We ran PBE on ZnSnO$_3$ (zinc metastannate) in R32 and found that its volume is 12 Å³ per atom.